DFT results

1. cubic Co1 Si2 (Fm-3m), Os_i center: DFT (r2SCAN) Bader charge of Os -1.36 e, magnetic moment of Os 0 μB, relaxation volume 9.9 Å³, shortest Os-Si distance 2.45 Å, shortest Os-Co distance 2.64 Å
2. cubic Ni1 Si2 (Fm-3m), interstitial Os diffusion: DFT (r2SCAN) Bader charge of Os (in the lowest state) -1.88 e, magnetic moment of Os (in the lowest state) 0 μB, relaxation volume (in the lowest state) 11.0 Å³, shortest Os-Si distance (in the lowest state) 2.42 Å, shortest Os-Ni distance (in the lowest state) 2.78 Å
3. cubic Rh (Fm-3m), vacancy-assisted Os migration, Rh-site substitutional–vacancy pair, vacancy also on the Rh site: DFT (r2SCAN) Bader charge of Os (at the transition state) 0.27 e, magnetic moment of Os (at the transition state) 1.11 μB, relaxation volume (at the transition state) -1.2 Å³, shortest Os-Rh distance (at the transition state) 2.44 Å
4. cubic Ru1 Ti1 (Pm-3m), vacancy-assisted Os migration, Ru-site substitutional–vacancy pair, vacancy also on the Ru site: DFT (r2SCAN) Bader charge of Os (at the transition state) -1.40 e, magnetic moment of Os (at the transition state) 0 μB, relaxation volume (at the transition state) 2.5 Å³, shortest Os-Ti distance (at the transition state) 2.37 Å
5. Ru (P63/mmc), Os on Ru's site at the coherent twin boundary on (10-11): DFT (r2SCAN) Bader charge of Os (on the tighter site in the fault plane) -0.10 e, distance from Os to its nearest atom (on the tighter site in the fault plane) 2.528 Å, Bader charge of Os (far from the fault) -0.12 e, distance from Os to its nearest atom (far from the fault) 2.643 Å, relaxation volume (far from the fault) 0.6 Å³